8H-zinc sulfide
functional: HSE06@PBE
calculated min. direct gap: 3.342 eV
experimental value: band gap = 3.83 eV (8H)

Br1 N2 P1 Ta2 (space group Pc, No. 7)
functional: PET-OMAD-S (machine-learned potential)
enthalpy of formation: -0.7 eV atom⁻¹

WMo (space group Cmmm)
functional: r2SCAN
ρ_calc: 14.67 g/cm³
mean distance to the closest neighbouring atom: 2.739 Å
cell length a: 3.164 Å
lattice constant b: 4.478 Å
unit-cell parameter c: 4.471 Å
shortest interatomic distance involving W: 2.739 Å

CrFe3O6 (space group R3), +2% biaxial strain in the (0001) plane
functional: rigid-ion Morse (force field)
volume per atom: 10 A^3/atom

Ba3 O9 Sn2 Zr1 (space group P4/mmm, No. 123), at 4 GPa
functional: LDA
calculated band gap: 1.5 eV

Ru7Ni3 (space group Amm2), -1.6% biaxial strain in the (100) plane
functional: PBEsol
calculated band gap: 0.0 eV

Fe1 Se1 Te1 (space group Pmn2_1, No. 31), -1% biaxial strain parallel to (001)
functional: PBE
cell length a: 3.721 Å
lattice constant b: 4.971 Å
unit-cell parameter c: 6.048 Å
ρ_calc: 7.788 g/cm³
mean distance to the closest neighbouring atom: 2.447 Å
minimum first-shell coordination distance d_min of Se: 2.423 Å

ordered In0.4Ga0.4Al0.2P (space group R3m, No. 160)
functional: PBEsol
calculated min. direct gap: 0.748 eV

RbAu (space group Pm-3m), +2.25% biaxial strain in the (001) plane, other dimensions held
functional: PBE
remark: without LO-TO splitting
maximum zone-center phonon frequency (no LO-TO splitting): 54 1/cm

C5 Ti2 V2 W1 (space group R3m, No. 160), +0.8% biaxial strain parallel to (0001)
functional: PBEsol
DOS within ~0.2 eV of EF: 0.344 states/eV per atom

ordered Ge0.5Si0.5O2 (space group Cmmm, No. 65), uniaxial [100] strain of -2.4%
functional: PBE
volume per atom: 9 A^3/atom

marcasite-type iron diselenide (space group Pnnm, No. 58)
functional: MS2
calculated band gap: 1.0 eV
experimental value: band gap = 0.9 eV